First-principles data

La,H-codoped t-HfO2 (P42/nmc) with 3.12% La on the cation sublattice and 1.56% H on the anion sublattice (stress-free, one quasi-random Hf31LaO63H cell) was studied in r2SCAN+rVV10, where its mean Bader charge of La equals 2.15 e, its mean Bader charge of Hf equals 2.73 e, its mean Bader charge of O equals -1.37 e and its mean Bader charge of H equals -0.62 e. vacancy-compensated La-doped Pca2₁ ZrO2, La on 6.25% of cation sites and vacancies on 1.56% of O sites (clamped to the polar phase's (111) plane at +1% biaxial strain, in its own lowest orientation, one quasi-random Zr30La2O63 cell) was studied in r2SCAN+rVV10, where its mean Bader charge of La equals 2.14 e, its mean Bader charge of Zr equals 2.69 e and its mean Bader charge of O equals -1.35 e. Within r2SCAN+rVV10, polar orthorhombic (Pca21) HfO2 with La on 6.25% of the cation sites and Nb on 6.25% of the cation sites (clamped to the polar phase's (001) plane at 0% biaxial strain, in its own lowest orientation, one quasi-random Hf28La2Nb2O64 cell) is found to have a mean Bader charge of La of 2.15 e, a mean Bader charge of Hf of 2.73 e, a mean Bader charge of Nb of 2.87 e and a mean Bader charge of O of -1.35 e.